DFT results

crystal  symmetry  case  functional  remark  result
B₄P₃As  P3m1  -  GLLB-SC  -  hole mass (harmonic mean over directions) 0.336 m_e
C12H10I2ZnN2O4  P-1  -  rVV10  doubtful: the cell isn't fully relaxed  hole mass (harmonic mean over directions) 0.729 m_e; shear modulus (Hill average) 6.13 GPa; Young's modulus (Hill average) 16.04 GPa; Poisson's ratio (Hill average) 0.309
K₂LiGaF₆  Fm3̄m  -  vdW-DF3-opt2  doubtful  hole mass (harmonic mean over directions) 2.642 m_e
TaNbO₅  Pm  (001) plane strained biaxially by +0.8%  r²SCAN  doubtful  hole mass (harmonic mean over directions) 2.147 m_e
Fe₂As₂N₃Br₃  P1  -  rVV10  doubtful  hole mass (harmonic mean over directions) 1.017 m_e
Ca₈Te₃SeCl₈  C2/m  -  PBEsol  -  hole mass (harmonic mean over directions) 0.714 m_e
ScBi3Sb2Se9  P3m1  -  vdW-DF2  -  hole mass (harmonic mean over directions) 0.494 m_e
CaAl₂Te₄  P4̄2m  -  r2SCAN+rVV10  doubtful  hole mass (harmonic mean over directions) 0.844 m_e